DFT results

the gas-phase addition MoO2Br2 + H2S → MoO(OH)(SH)Br2 by ωB97X-D3(BJ) → H-S distance (broken bond, in the product) 2.64 Å, H-S Mayer bond order (broken bond, in the product) 0.00, Mo-S distance (new bond in the product) 2.37 Å, Mo-S Mayer bond order (new bond in the product) 1.09, H-O distance (new bond in the product) 0.97 Å, H-O Mayer bond order (new bond in the product) 0.93